{"formula": "BaZnF4(010) with a MgB7(010) overlayer", "xc": "r2SCAN+rVV10", "work of separation [J/m²]": 1.24, "shortest distance across [Å]": 1.94, "interface dipole [eV]": 1.12}